DFT results

Crystal, Case, Theory, Remark, Result
O interstitial in amorphous In-Ga-Zn-O (In:Ga:Zn = 10:1:1), "at a site where it rests at charge 0 as a peroxide ion, with O bonded to In at 2.23 Å, In at 2.25 Å, and O bonded to Zn at 1.97 Å, In at 2.26 Å, In at 2.41 Å, Fermi level at the conduction band minimum, against ½O2", r2SCAN, "a learned potential made the glass; not checked against measurements, and a related check on crystals missed; a single hole may be bound too weakly; one site in one model", energy required to form the defect in charge state -1 0.50 eV
self-adsorbed W atom on the (321) plane of body-centred cubic W, bulk-terminated surface, r2SCAN, not checked against measurements, formation energy relative to the bulk 0.80 eV